Simulation summary

CaF2 in Fm-3m, Zr on Ca's site by HSE06 -> d_NN(Zr–F) at q = +2 2.13 Å, off-centre displacement of the Zr atom at charge +2 0.00 Å
gaseous BMe(NMe2)⁻, anion of: (dimethylamido)(methyl)boron by ωB97M-V//ωB97X-D3(BJ) (remark: more diffuse functions might bind the anion more; the ion is at best metastable) -> spin degeneracy of the electronic ground state 1
WF6 adsorbate on the silicon-terminated (112) face of tetragonal-phase WSi2 by optB88-vdW//rev-vdW-DF2 (remark: the same calculation in rev-vdW-DF2 missed its lab check on binding energies) -> adsorption free energy in the harmonic approximation at 200 °C and 10 Pa 0.01 eV, adsorption free energy in the harmonic approximation at 300 °C and 10 Pa 0.23 eV, adsorption free energy in the harmonic approximation at 400 °C and 10 Pa 0.45 eV
clean Co(0001) surface, Cl atom (in BCl; bonded to B) of reacted BCl3 (split into BCl (on Co) and 2 × Cl (on Co)), coverage 1.19 per nm² by r2SCAN on r2SCAN+rVV10 geometries (remark: other products may be lower) -> ground-state partial charge on Cl from Bader analysis -0.70 e, q_Bader(Cl) with the core hole (hole charge included) -0.07 e, increase in the adsorbate's Bader electron population with the core hole (an overestimate of the charge transfer) 0.83
gaseous InHBr, name: bromohydridoindium by binary-encounter-Bethe (BEB) theory on Hartree-Fock orbitals with an ωB97M-V threshold (remark: not checked against measurements) -> total ionisation cross section σ_ion for 70 eV electrons 8.75 Å², total ionisation cross section σ_ion for 100 eV electrons 8.26 Å², total ionisation cross section σ_ion for 200 eV electrons 6.42 Å², total ionisation cross section σ_ion for 500 eV electrons 3.79 Å², total ionisation cross section σ_ion for 1000 eV electrons 2.32 Å²
BHCl2* dissociation to BHCl* + Cl* at the (111) surface of iridium by r2SCAN+rVV10//rev-vdW-DF2 (remark: not checked against measurements) -> ΔE_rxn (species adsorbed separately) -0.49 eV
isolated Pd adatom on the clean (001) surface of tetragonal β-Mo2N-type W2N, unreacted with the surface by r2SCAN+rVV10 (remark: this method missed its lab check; the slab's magnetism may be an artefact; the surface is metastable, as it has a lower form) -> binding energy relative to the free atom (positive = bound) 4.81 eV
subsurface interstitial H under the Pd(100) surface, 1.6 H atoms/nm², most stable site up to 2.15 Å deep by BEEF-vdW on rescaled rev-vdW-DF2 geometries (remark: the same calculation in rev-vdW-DF2 missed its lab check on pure metals) -> E_abs(H) vs. ½ H2(g) (exothermic if < 0) 0.03 eV, energy referenced to hydrogen adsorbed on the surface 0.26 eV
gas-phase dissociative electron attachment e⁻ + iPr-fmd → (CH3)2CHNCNCH(CH3)2 + H⁻, parent molecule: the neutral radical of the N,N'-diisopropylformamidinato ligand by PBE0-D3(BJ)//ωB97X-D3(BJ) (remark: not checked against measurements) -> thermochemical onset at 0 K 0.87 eV
Mo(CO)₅/Mo(110) by rev-vdW-DF2 -> total net Bader charge summed over the adsorbate atoms -3.55 e, work-function difference between the surface with and without the adsorbate, one adsorbate per 1.75 nm² 0.31 eV, highest harmonic vibrational frequency of the adsorbate 2005 1/cm
shorted FeCAP made of (001)-oriented Pca21 Hf0.5Zr0.5O2 and (100)-oriented, oxygen-terminated RuO2 electrodes, 8 cation planes thick, ordered alloy, rutile RuO2 strained to fit the film, abrupt single-domain model, polarization counted from cubic fluorite, polarized from bottom to top, with one O vacancy in the outermost layer at the bottom interface, one per 79 Å², neutral cell, planes counted from the interface that the polarization points away from by r2SCAN+rVV10 (remark: not checked against measurements; the film became distorted at an interface) -> plane-resolved DOS at E = E_F in cation plane no. 7 0.0025 per eV per cation, plane-resolved DOS at E = E_F in cation plane no. 8 0.050 per eV per cation
homolytic cleavage of the Cl–H bond in gaseous HCl by ωB97M-V//ωB97X-D3(BJ) (remark: not checked against measurements) -> BDE at 0 K 4.39 eV
appearance of Cl⁺ from gaseous MoF4Cl2 under electron impact (co-products: MoF4Cl + 2 e⁻) by ωB97M-V//ωB97X-D3(BJ) (remark: not checked against measurements) -> thermochemical onset at 0 K 14.52 eV
Cl atom loss on electron ionization of gaseous AlCl2(OCH2CF3) leaving a rearranged AlCl(OCH2CF3)⁺ cation and 2 free electrons by PBE0-D3(BJ)//ωB97X-D3(BJ) (remark: not checked against measurements) -> thermochemical onset at 0 K 11.71 eV
Si-doped polar orthorhombic HfO2 (Pca2₁) with Si on 6.25% of cation sites, (111) film at 0% biaxial strain, one quasi-random Hf30Si2O64 cell by PBEsol (remark: not checked against measurements) -> average clamped static dielectric constant 24.8, ε_⊥ (static, normal to the film plane, fixed strain) 25.6, mean electronic dielectric constant 5.04, κ along the long axis a (static, fixed strain) 19.7, constant-strain static dielectric constant, b-axis component 27.9, static dielectric constant along the polar c axis at fixed strain 26.8
free pair of neutral technetium and hafnium atoms, lowest electronic state found, positive if the Hf end is positive by scalar-relativistic r2SCAN -> dipole moment at a separation of 0.8 Å 0.81 D, dipole moment at a separation of 0.9 Å 1.18 D, dipole moment at a separation of 1 Å 1.49 D, dipole moment at a separation of 1.1 Å 1.58 D, dipole moment at a separation of 1.2 Å 1.33 D, dipole moment at a separation of 1.3 Å 0.82 D
aqueous conversion of [Hf(C2H3O2)(OH)4(H2O)]⁻ (octahedral, singlet, ligand bound by 1 carboxyl O) to [Hf(C2H3O2)(OH)4]⁻ (octahedral, singlet, ligand bound by 2 carboxyl O), balanced by liquid water; ligand, in any protonation state: acetate by PBE0-D3(BJ)/SMD//B3LYP-D4 with no outer waters (remark: not checked against measurements) -> standard Gibbs free energy change at 25 °C 2.0 kJ mol⁻¹
hcp Ru(0001) with one adsorbed Ru atom per cell, 101 Å² surface cell by LAK + Boltzmann transport (remark: the same calculation in r2SCAN missed its lab check) -> diffusivity of surface scattering, 1 - p (0 if perfectly specular) 0.516, surface-scattering contribution to the resistivity–thickness product per surface, thick-film limit 3.70 μΩ cm nm, diffuse surface scattering cross section per defect 48.7 Å², resistivity-thickness product increment from surface defects, per unit areal density (1 nm⁻²), referenced to the clean surface 3.49 μΩ cm nm
CHF3 adsorbed on hydroxylated α-Al2O3(0001), with 15.3 bridging OH per nm², coverage 0.73 per nm², intact by HSE06-D3//r2SCAN+rVV10 (remark: not checked against measurements) -> E_ad (negative values indicate attraction to the surface) -0.37 eV
amorphous oxide with a metal composition of In:Ga:Zn = 1:3:2, O atom (neighbours Ga at 1.97 Å (which has 5 O), Ga at 2.01 Å (4 O), Zn at 2.03 Å (5 O), In at 2.14 Å (6 O); 2.66 Å from the defect) at an O vacancy (charge +1; the missing O was bonded to 1 In and 2 Ga; nearest metals Ga at 1.8 Å, Ga at 1.8 Å, In at 2.5 Å, Ga at 3.0 Å and Zn at 3.2 Å) by HSE06 on r2SCAN geometries (remark: a learned potential made the glass; this form is never the stable one in HSE06) -> s-orbital spin population in the atom's PAW sphere 0.004 electrons, α minus β p-electron population in the atom's PAW sphere 0.047 electrons
fluorite-type CoSi2 in Fm-3m, B on Si's site by r²SCAN (remark: not checked against measurements) -> Ω_rel -5.4 Å^3, dE_f/dε for biaxial strain in the (001) plane, tension positive 53 meV/%, strain derivative of the defect formation energy under uniaxial tension along [100] 17 meV/%
amorphous HfO2 with 6.7 OH per nm², C atom (bonded to N and 2 C; one of 2 alike) of intact adsorbed benzotriazole, coverage 0.84 per nm² by PBEsol ΔSCF on r2SCAN+rVV10 geometries (remark: not checked against measurements; one small patch, and a learned potential made the glass) -> core-level C 1s binding-energy shift (relative to C bonded to N and 2 C in gaseous benzotriazole, 1.38, 1.40 and 1.41 Å from its heavy neighbours) -0.63 eV
amorphous HfAl2O5, reaction Hf-O + H2O → Hf-OH + H-O of one molecule with one Hf-O bond, at one 2.07 Å bond picked for a low transition state, with the attacked Hf bonded to 7 O, and the leaving O to 2 Al and 1 Hf at angles of 103° and 104° to the bond by transition-state theory on r2SCAN+rVV10 (remark: not checked against measurements; a learned potential made the glass; other bonds change too; may be several orders of magnitude too high; the search is unsure in glasses with a metal; the attacked bond doesn't fully break; includes a lasting rearrangement of the glass; no tunnelling or back reaction) -> log10 of the number of reactions per bond per second at 25 °C when equilibrated with the gas at 1 bar 5.2
InGaZnO4 with an amorphous structure, Zn atom (bonded to 4 O at 1.89 to 2.14 Å), defect-free, quenched sample 6 by r²SCAN (remark: such values missed their lab check; a learned potential made the glass) -> ⁶⁷Zn quadrupole coupling constant (C_Q) 20.3 MHz, quadrupole asymmetry parameter η 0.45
single H trapped at an O vacancy in amorphous In–Ga–O with an In:Ga cation ratio of 1:2, charge 0, with H bonded to Ga at 1.56 Å, Ga at 2.06 Å, and 2.38 Å from the nearest O by r²SCAN (remark: a learned potential made the glass) -> H Bader charge -0.43 e
methylated a-SiO2 slab modeling SiOCH, bearing 2.8 Si-CH3 groups and 1.4 OH groups per nm², reaction O-H* + Ru(dmbd)(CO)3 → O-Ru(CO)3(dmbd·H)* (Ru(dmbd)(CO)3 = tricarbonyl(2,3-dimethylbutadiene)ruthenium) at a full inhibitor layer of acetic acid (bound by AcOH + OH* → C2H3O2* + H2O; 0.7 per nm²), 1.45 nm² cell, gas at 10 Pa by transition-state theory on r2SCAN+rVV10 (remark: not checked against measurements; an unconfirmed saddle; one patch of a glass that a learned potential made; the product can fall back, so it assumes a further step that takes 1 s; the slab may have a lower form; with estimated vibrations) -> log10(r_net / s⁻¹) per site at 150 °C, competing reactions neglected -33.9, log10(r_net / s⁻¹) per site at 250 °C, competing reactions neglected -30.3, log10(r_net / s⁻¹) per site at 350 °C, competing reactions neglected -27.9
Ti-doped polar orthorhombic HfO2 (Pca2₁) with Ti on 6.25% of cation sites, (111) film at -3% biaxial strain, one quasi-random Hf30Ti2O64 cell by r2SCAN+rVV10 -> average effective coordination number of Ti 6.3, mean bond length around Ti 2.012 Å, average effective coordination number of Hf 6.8, mean bond length around Hf 2.106 Å, average effective coordination number of O 3.4, mean bond length around O 2.098 Å
the aqueous reaction H2O + GeH2(OH)(SnH3) → GeH2(OH)2 + SnH4, undissociated molecules at 1 mol/L in pure water, no explicit solvent by ωB97M-V/C-PCM//B3LYP-D4 (remark: checked against only a few measurements) -> change in Gibbs energy on reaction at 25 °C -11.2 kJ mol⁻¹
Si-terminated HfSi(210) (lattice parameters b < c < a) covered with atomic nitrogen, 1.07 nm² cell by rev-vdW-DF2 (remark: not checked against measurements; the surface itself rearranges; lies above a mixture of thinner and denser layers in rev-vdW-DF2; may be far too high, as forms that rebuild the surface were set aside) -> E_form per adsorbate (mean, 15.0 nm⁻², N2(g) reference) -1.13 eV
one Ru atom on free-standing monolayer 1H-MoTe2 with one Mo vacancy, where it lands, in a periodic sheet of 62 atoms by HSE06+rVV10 on r2SCAN+rVV10 geometries -> energy of the highest occupied state referenced to the atom-side vacuum level -5.07 eV, LUMO energy referenced to vacuum at the atom-bearing face -3.99 eV
free pair of neutral gallium and arsenic atoms, lowest electronic state found, relative to the separate atoms by scalar-relativistic MP2 (remark: not checked against measurements) -> two-body interaction energy at 2 Å separation -0.903 eV, two-body interaction energy at 2.2 Å separation -1.535 eV
N_O defect in a-In-Ga-Zn-O with a cation ratio of In:Ga:Zn = 10:1:1, at an O site originally bonded to Ga at 1.84 Å, Ga at 1.86 Å, Zn at 1.94 Å by HISS (remark: a learned potential made the glass; not checked against measurements, and a related check on crystals missed; a single hole may be bound too weakly; one site in one model; includes a lasting rearrangement of the glass) -> effective electron–electron correlation energy U 0.22 eV